Calculated properties

formula; system; functional; remark; activation energy for motion of an equal area of pristine domain wall [eV]
boron replacing aluminum paired with oxygen replacing nitrogen at the 180-degree domain wall on (11-20) in wurtzite AlN; the armchair inversion boundary, charge +1, defect at (0.333, 0.667, 0) and (-0.333, 0.333, 0) of the non-polar parent's cell, one defect per 107 Å² of wall, wall moving held flat; r2SCAN on r2SCAN+rVV10 geometries; not checked against measurements; 2.048
C-for-N substitution at the (21-30) 180° domain wall of wurtzite-structure AlN; an IDB* with a kink every 2½ cells, whose step moves those kinks, at -2% biaxial strain across the polar axis, charge -1, one defect per 81 Å² of wall; r2SCAN on r2SCAN+rVV10 geometries; not checked against measurements; 1.248
Ti-for-Al substitution at the (21-30) 180° domain wall of wurtzite-structure AlN; an IDB* with a kink every 2½ cells, whose step moves those kinks, charge +1, one defect per 82 Å² of wall; HSE06 on r2SCAN+rVV10 geometries; not checked against measurements; 1.011
a vacancy of O at the 180° domain wall on (100) in tetragonal PbTiO3; with a and b clamped to SrTiO3, charge +2, defect at (0.5, 0.5, 0) of the non-polar parent's cell, one defect per 65 Å² of wall, wall moving held flat; LDA on r2SCAN+rVV10 geometries; "not checked against measurements; may not be converged with the cell's length"; 0.360
Y_Hf–V_O pair at the 180° domain wall lying in the (010) plane of the polar o-phase (Pca2₁) of Hf0.5Zr0.5O2; with the tetragonal pattern kept and the polar layers in register, cations ordered in planes that alternate along c, charge +1, defect at (0, 0, 0) and (-0.25, -0.25, -0.25) of the non-polar parent's cell, 3-fold O site, one defect per 53 Å² of wall, wall moving with oxygen staying in its cation tetrahedron; HSE06 on r2SCAN+rVV10 geometries; not checked against measurements; 0.145
La in place of Hf paired with a vacancy of O at the 180° domain wall on (010) in polar orthorhombic (Pca21) HfO2; with the tetragonal pattern kept and the polar layers in register, charge +1, defect at (0, 0, 0) and (0.25, -0.25, 0.25) of the non-polar parent's cell, 3-fold O site, one defect per 53 Å² of wall, wall moving with oxygen staying in its cation tetrahedron; PBEsol on r2SCAN+rVV10 geometries; not checked against measurements; 0.234
vacant O site at the 180° domain wall lying in the (010) plane of the polar o-phase (Pca2₁) of HfO2; with the tetragonal pattern kept and the polar layers in register, at -1% biaxial strain across the polar axis, charge +2, defect at (0.25, 0.25, 0.25) of the non-polar parent's cell, 4-fold O site, one defect per 53 Å² of wall, wall moving with oxygen staying in its cation tetrahedron; LDA on r2SCAN+rVV10 geometries; not checked against measurements; 0.128
proton bound to O at the 180° domain wall on (11-20) in R3c LiNbO3; the Y wall, charge +1, defect at (0.875, 0.25, 0.625) of the non-polar parent's rhombohedral cell, one defect per 82 Å² of wall; r2SCAN+rVV10; not checked against measurements; 0.212
Y_Hf–V_O pair at the 180° domain wall lying in the (010) plane of the polar o-phase (Pca2₁) of HfO2; with the tetragonal pattern reversed and the polar layers in register, which is locally Pbca, charge +1, defect at (0, 0, 0) and (0.25, -0.25, 0.25) of the non-polar parent's cell, 3-fold O site, one defect per 53 Å² of wall, wall moving with oxygen staying in its cation tetrahedron; LDA on r2SCAN+rVV10 geometries; not checked against measurements; 1.975
Mg-for-Ga substitution at the (21-30) 180° domain wall of wurtzite-structure GaN; an IDB* with a kink every 2½ cells, whose step moves those kinks, charge -1, one defect per 87 Å² of wall; PBEsol on r2SCAN+rVV10 geometries; not checked against measurements; 1.095
(Sc_Al, V_N) defect pair at the 180° domain wall parallel to (10-10) in hexagonal wurtzite AlN; the zigzag inversion boundary IDB*, charge +1, defect at (0.333, 0.667, 0) and (-0.333, 0.333, 0) of the non-polar parent's cell, one defect per 185 Å² of wall, wall moving held flat; HSE06 on r2SCAN+rVV10 geometries; not checked against measurements; 5.947
Hf-for-Al substitution at the (10-10) 180° domain wall of wurtzite-structure AlN; the zigzag inversion boundary IDB*, at -2% biaxial strain across the polar axis, charge +1, one defect per 92 Å² of wall, wall moving held flat; LDA on r2SCAN+rVV10 geometries; not checked against measurements; 3.702